Computed values

LaAlO3 glass, reaction Al-O + H2 → Al-H + H-O of one molecule with one Al-O bond, at one 1.76 Å bond picked for a low transition state, with the attacked Al bonded to 4 O, and the leaving O to 1 Al and 3 La at angles of 84°, 123° and 131° to the bond by PBE0-D3(BJ) on r²SCAN+rVV10 geometries (remark: the same calculation in r2SCAN+rVV10 missed its lab check on reaction energies; a learned potential made the glass; other bonds change too; the search is unsure in glasses with a metal; the attacked bond doesn't fully break) → reaction energy ΔE referenced to the isolated molecule and the bare glass, negative if favorable 0.18 eV
bare anatase TiO2(101), etch step *OH + *OH → *O + H2O(g) (H2O forming from OH and a neighbouring OH; once the site has reacted with 2 HBr), 1.16 nm² cell by r²SCAN+rVV10 (remark: not checked against measurements; the initial surface may have a lower form) → ΔE for the reaction giving separated products 1.32 eV, ΔE to the adsorbed products, before desorption 0.51 eV
decomposition of CH3N(CH3)CHC(CH2)O* into CH3N(CH2)CHC(CH2)O* and H* over Ni/Si-terminated NiSi(010) (lattice constants ordered b < a < c) by RPBE//rev-vdW-DF2 (remark: not checked against measurements) → reaction energy at infinite separation of the adsorbed species -0.38 eV
the reaction SiH3CH3* → CH3* + SiH3* on Si-terminated Mo5Si3(110) by optB88-vdW//rev-vdW-DF2 (remark: not checked against measurements) → reaction energy at infinite separation of the adsorbed species -0.23 eV
reaction AlH(acac)* → AlH* + acac* on Al/Cu-terminated θ-CuAl2(101), acac: acetylacetonate by RPBE//rev-vdW-DF2 (remark: this method puts whole depositions too far uphill) → reaction energy at infinite separation of the adsorbed species 0.19 eV
reaction Cu(hfac)2* + H* → Cu(hfac)* + Hhfac* on Cu(111), Hhfac: hexafluoroacetylacetone (enol), hfac: hexafluoroacetylacetonate by r²SCAN+rVV10//rev-vdW-DF2 (remark: this method puts whole depositions too far uphill) → reaction energy at infinite separation of the adsorbed species 0.53 eV
amorphous Si36F8O68 representing fluorosilicate glass (SiOF) with 7 at.% F, reaction Si-O + H2S → Si-SH + H-O of one molecule with one Si-O bond, mean over 3 typical bonds by r²SCAN+rVV10 (remark: this method missed its lab check on reaction energies; the glass is a bond-switching model; at some sites the attacked bond doesn't fully break) → reaction energy ΔE referenced to the isolated molecule and the bare glass, negative if favorable 1.23 eV
LiF(100) facet, ligand transfer F* + In(CH3)3 → CH3* + InF(CH3)2, which hands CH3 to a top Li atom (originally bonded to 5 F), 1.18 nm² cell by RPBE//r²SCAN+rVV10 (remark: not checked against measurements; the ligand ends on another atom) → ΔE_rxn (separated reactants → separated products) 2.27 eV
otherwise clean GaAs(110) surface, reaction In(CH3)2* → InCH3* + CH3* (decomposition of an adsorbed fragment; the group's CH3 moves to a surface Ga atom that is three or more bonds from its site, and its In atom bonds to a surface As atom that is two bonds from its site) at two bonded surface atoms (Ga-CH3 and As-In(CH3)2), 1.35 nm² cell by r²SCAN+rVV10 (remark: not checked against measurements; the surface rearranged as it relaxed) → ΔEr to the product at the lowest-energy site found -0.10 eV
Ge(110), with one F on each top Ge atom, etch step (*Ge)GeF3 + H(g) → *Ge• + GeHF3(g) (H• breaking the last Ge-Ge back bond; once the site has reacted with 2 F2), 1.36 nm² cell by RPBE//r²SCAN+rVV10 (remark: not checked against measurements; other bonds change too) → ΔE_rxn (separated reactants → separated products) -3.31 eV, reaction energy to the adsorbed products, referenced to the separated reactants, excluding desorption -2.91 eV, energy change on desorption of the gaseous product -0.40 eV
reaction Ti(CH3)Cp2* → TiCp2* + CH3* on Si-terminated TiSi(210) (axes b < c < a) by r²SCAN+rVV10//rev-vdW-DF2 (remark: this method puts whole depositions too far uphill; the surface itself rearranges) → reaction energy at infinite separation of the adsorbed species -0.03 eV
α-AlF3(01-12) at the pentacoordinated surface site, ligand transfer F* + Ga(NMe2)3 → NMe2* + GaF(NMe2)2, which hands NMe2 to a top Al atom (originally bonded to 5 F), 1.92 nm² cell by HSE06-D3(BJ)//r²SCAN+rVV10 (remark: not checked against measurements; other bonds change too) → ΔE_rxn (separated reactants → separated products) 0.71 eV, energy change on desorption of the gaseous product 2.88 eV